an O vacancy in amorphous In-Ga oxide (In:Ga = 3:1), 180-atom sample no. 2 by HISS (remark: a learned potential made the glass; not checked against measurements) -> trap depth below EC of the (+2/0) level, with the energetically preferred site taken for each charge -0.35 eV
a-InGaZnO4 (low density, 5.24 g/cc), O atom (bonded to 2 In and 2 Zn at 2.02 to 2.12 Å), defect-free, melt-quenched sample 7 by DFT (r2SCAN) (remark: such values missed their lab check; a learned potential made the glass) -> ¹⁷O C_Q 1.70 MHz, asymmetry parameter of the nuclear quadrupole interaction 0.78